DFT results

Mo8V3Ti (P-4m2, No. 115) was studied in PET-OMat-S (machine-learned potential) (remark: without LO-TO splitting), where its highest-frequency Γ mode without LO–TO splitting equals 361 1/cm.

ZrGe5As8 (I-4) was studied in PET-MAD-S 1.6 (machine-learned potential) (remark: without LO-TO splitting), where its highest-frequency Γ mode without LO–TO splitting equals 269 1/cm.

An ultrathin sheet of Bi2O2ClBr (+2% in-plane biaxial strain) was studied in SevenNet-l3i5+D3(BJ) (machine-learned potential) (remark: without LO-TO splitting), where its highest-frequency Γ mode without LO–TO splitting equals 511 1/cm.

HgCu2GeS2Te2 (C2, No. 5) was studied in SevenNet-l3i5 (machine-learned potential) (remark: without LO-TO splitting), where its highest-frequency Γ mode without LO–TO splitting equals 302 1/cm.

aluminium arsenate (AlAsO4) (Cmcm, No. 63) was studied in SevenNet-l3i5 (machine-learned potential) (remark: without LO-TO splitting), where its highest-frequency Γ mode without LO–TO splitting equals 891 1/cm.

Within MACE-MPA-0 (machine-learned potential), Pb6Se5 (C2/m) (remark: without LO-TO splitting) is found to have a highest-frequency Γ mode without LO–TO splitting of 134 1/cm.

MgHg2Be2Te5 (I-4m2) was studied in PET-OMat-S (machine-learned potential) (remark: without LO-TO splitting), where its highest-frequency Γ mode without LO–TO splitting equals 448 1/cm.

Nb2Pb3O8 (R-3m, No. 166) was studied in SevenNet-0 (machine-learned potential) (remark: without LO-TO splitting), where its highest-frequency Γ mode without LO–TO splitting equals 826 1/cm.